Simulation summary

According to DFT (r2SCAN), LaPdAgSn2 (P4/nmm) has an elastic modulus c11 of 134 GPa, an elastic modulus c12 of 48.3 GPa, an elastic modulus c13 of 76.8 GPa, an elastic modulus c33 of 118 GPa, an elastic modulus c44 of 34.6 GPa and an elastic modulus c66 of 29.8 GPa. At the r²SCAN+rVV10 level, C₈H₇ClO₂Ru (P2₁/c) shows a principal EFG component Vzz at the Ru site of 10.6 ×10²¹ V/m², a ruthenium electric field gradient (EFG) asymmetry parameter of 0.74, a magnitude of the Ru quadrupole coupling constant of 118 MHz, a highest Ru NQR frequency of 32.7 MHz, a principal EFG component Vzz at the Cl site of 21.0 ×10²¹ V/m² and a chlorine electric field gradient (EFG) asymmetry parameter of 0.06. According to DFT (r2SCAN), Zr₃TiPd₂ (P4mm) has a Zr 4d electron count per atom (filled states) of 3.1, a centre of gravity of the occupied Zr 4d states with respect to the Fermi energy of -1.71 eV, a Ti 3d electron count per atom (filled states) of 2.8, a centre of gravity of the occupied Ti 3d states with respect to the Fermi energy of -1.43 eV, a Pd 4d electron count per atom (filled states) of 9.2 and a centre of gravity of the occupied Pd 4d states with respect to the Fermi energy of -3.83 eV. At the DFT (r2SCAN) level, ZrTi₂Se₄ (C2/m) shows a magnetisation μ0M of 0.14 T and a DOS spin polarization at EF of 30 %. At the r²SCAN+rVV10 level, SrGaBi (Pnma) shows a Ga 4s electron count per atom (filled states) of 1.3, a centre of gravity of the occupied Ga 4s states with respect to the Fermi energy of -6.33 eV, a Ga 4p electron count per atom (filled states) of 2.1, a Bi 6s electron count per atom (filled states) of 1.7, a centre of gravity of the occupied Bi 6s states with respect to the Fermi energy of -10.92 eV and a Bi 6p electron count per atom (filled states) of 4.2. According to DFT (r2SCAN), Li₄Tb₃BiSe₈ (R-3m) has a me* (∥ ab) of 0.54 m_0 and an effective electron mass in the c direction of 0.68 m_0. According to r²SCAN with spin–orbit coupling, TiCoPdZn (P4mm) has an orbital moment of Ti for c-axis magnetisation of -0.006 μB, an orbital moment of Co for c-axis magnetisation of 0.040 μB, an orbital moment of Pd for c-axis magnetisation of -0.002 μB, a Ti orbital moment for magnetization along the a axis of -0.006 μB, a Co orbital moment for magnetization along the a axis of 0.043 μB and a Pd orbital moment for magnetization along the a axis of 0.002 μB. According to DFT (r2SCAN), Mg₂Rh₅ZnB₂ (P4/mbm) has a shear modulus μ of 92.3 GPa, an E of 238 GPa, a Poisson's ratio of 0.29, a ρ_calc of 8.53 g/cm³, a bulk modulus −V(∂P/∂V) of 190 GPa and a universal elastic anisotropy index of 0.13. At the r²SCAN+rVV10 level, NdH₂I (R-3m) shows a volume of 19.4 Å³ per atom. At the DFT (r2SCAN) level, LaIr (Cmcm) shows an elastic modulus c11 of 124 GPa, an elastic modulus c12 of 71.2 GPa, an elastic modulus c13 of 76.4 GPa, an elastic modulus c22 of 114 GPa, an elastic modulus c23 of 90.9 GPa and an elastic modulus c33 of 130 GPa. According to hybrid DFT (HSE06), Pb₂Cu₁₀O₄(SeO₃)₄Cl₇ (Cm) has a calculated min. direct gap of 2.78 eV and a calculated Eg^SOC of 2.58 eV. According to DFT (r2SCAN), Y2Au3Si2 (C2/m) has a principal EFG component Vzz at the Y site of -1.37 ×10²¹ V/m², an yttrium electric field gradient (EFG) asymmetry parameter of 0.63, a principal EFG component Vzz at the Si site of -3.59 ×10²¹ V/m² and a silicon electric field gradient (EFG) asymmetry parameter of 0.63. At the DFT (r2SCAN) level, half-Heusler VCoGe shows a Pugh's ratio B/G of 1.94, a longitudinal speed of sound of 6.64 km/s, a shear wave velocity of 3.67 km/s, an average sound speed v_avg of 4.09 km/s, a TD of 510 K and a minimum lattice thermal conductivity of 1.4 W m⁻¹ K⁻¹. According to DFT (r2SCAN), Ag₂Au₈Al (C2/m) has an avg. Im ε_inter for λ from 800 to 2500 nm of 35. At the r²SCAN+rVV10 level, CsGeSbBr6 (P312) shows an electron density-of-states effective mass of 0.82 m_0, an effective density of states at the conduction band edge at 300 K of 1.9e+19 cm^-3, a CB1–CB2 separation of 0.34 eV, a hole mass of 18 m_0, a m*_DOS,h of 17 m_0 and a valence-band effective DOS at 300 K of 1.8e+21 cm^-3. According to DFT (r2SCAN), Ti₆TaIn (R-3m) has a D(EF) of 1.00 per eV per atom.